Within r2SCAN, BaScSnSe [Cmcm] is found to have a magnetization M of 0.0 μB/atom.
Within r2SCAN+rVV10, AgLiNaS4Ta [#23] is found to have a magnetization M of 0.0 μB/atom.
In3Te4Y [#221] was studied in r2SCAN+rVV10, where its magnetization M equals 0.0 μB/atom.
Ac2AsRhSi [#129] was studied in r2SCAN, where its magnetization M equals 0.0 μB/atom.
Within r2SCAN+rVV10, GaGeLiO4 [#91] is found to have a magnetization M of 0.0 μB/atom.
Within LDA, Li4Na [#166] is found to have a magnetization M of 0.0 μB/atom.
LuAuBi [F-43m] was studied in r2SCAN+rVV10, where its magnetization M equals 0.0 μB/atom.
Within r2SCAN, BiMg [#166] is found to have a magnetization M of 0.0 μB/atom.
Within r2SCAN, Na6Cr2O9 [Fm-3m] is found to have a magnetization M of 0.0 μB/atom.
LaMgSi [#194] was studied in r2SCAN, where its magnetization M equals 0.2 μB/atom.
Within r2SCAN+rVV10, BaThAu4 [P6/mmm] is found to have a magnetization M of 0.0 μB/atom.
KNaHgO2 [P4/nmm] was studied in r2SCAN, where its magnetization M equals 0.0 μB/atom.
Within r2SCAN, Cs3Li2O10Tl5 [#156] is found to have a magnetization M of 0.0 μB/atom.
Within optB86b-vdW, tetragonal bismuth(III) oxychloride is found to have a magnetization M of 0.0 μB/atom.
Within r2SCAN+rVV10, BrFTl2 [#140] is found to have a magnetization M of 0.0 μB/atom.
Within r2SCAN, CoNi5Zr2 [#38] is found to have a magnetization M of 0.0 μB/atom.